Computed values

r²SCAN+rVV10//rev-vdW-DF2 gives cyclo[CH2CH2CH2CHCH] adsorbed on Mo(321) (remark: the same calculation in rev-vdW-DF2 missed its lab check on binding energies) an adsorption free energy in the harmonic approximation at 200 °C and 10 Pa of -0.90 eV, an adsorption free energy in the harmonic approximation at 300 °C and 10 Pa of -0.63 eV and an adsorption free energy in the harmonic approximation at 400 °C and 10 Pa of -0.36 eV.

optB88-vdW//rev-vdW-DF2 gives Al(dmap)Cl2 adsorbed on Al/Ni-terminated NiAl(110) (dmap: 1-dimethylamino-2-propoxide) (remark: the same calculation in rev-vdW-DF2 missed its lab check on binding energies; an adsorbate has partly split) an adsorption free energy in the harmonic approximation at 200 °C and 10 Pa of -0.44 eV, an adsorption free energy in the harmonic approximation at 300 °C and 10 Pa of -0.16 eV and an adsorption free energy in the harmonic approximation at 400 °C and 10 Pa of 0.11 eV.